Simulation summary

Compound  Symmetry  Case  Functional  Remark  Total magnetic moment per atom [Bohr magnetons per atom]
hexagonal Gd2O3  P-3m1  (11-20) surface, 7.4 Å film  HSE06 hybrid DFT  -  2.80
Ir2Co2NiAl5  -  thin film exposing the (110) face, thickness ≈ 8 Å, indexed as {101} in the underlying tetragonal cell, Ag substituted for the outermost Al  DFT (PBEsol)  -  0.11
CrPd4  -  thin film exposing the (001) face, with a thickness of about 8 Å  r2SCAN meta-GGA  not the ground state  0.71
Pd4NiPt  P1  -  DFT (PBEsol)  -  0.41
MnAu2Ag6  C2/m, #12  -  DFT (PBEsol)  -  0.46
Mn2Co2SiGe  P-6m2, #187  (11-20) face, thickness t = 4.0 Å  vdW-DF2  -  1.05
Pt6Ni2Al  -  (001) film, about 8 Å thick (on the ordered crystal's own axes)  DFT (PBEsol)  -  0.00
UHg2  P6/mmm  (11-20) surface, 12.7 Å film  r2SCAN meta-GGA  -  1.12
CuMoO4  Cmcm, #63  (110) face, thickness t = 14.4 Å  HISS  -  0.28
TiCo5  Cmmm, #65  (100) face, thickness t = 5.2 Å  r2SCAN meta-GGA  doubtful  1.25
Co2Pd2Ni5  -  (100) film, about 10 Å thick (on the ordered crystal's own axes), with Mn for the outermost Co  WC  -  1.09
MnPtSe2S2  P2/m  -  r²SCAN+rVV10  not the ground state  0.50
VOF  Pnma  -  DFT-LDA  -  0.67
VPd2NiGe2  P2_1/m, #11  (001) face, thickness t = 14.4 Å  r2SCAN meta-GGA  -  0.19
Ta4Co3Ru5Al4  P-43m, #215  -  HSE06 hybrid DFT  -  0.19
Fe5Ni  -  thin film exposing the (010) face, film thickness ~15 Å, {110}-oriented with respect to the parent cubic axes, Cr in place of the outermost Fe  DFT (PBEsol)  doubtful  0.20